Simulation summary

## Bi1 Sb1 Te3 (R3m)
PBE+D3 results
remark: doubtful: the gap is so narrow that the bands may be crossed or inverted
calculated minimum direct band gap: 0.067 eV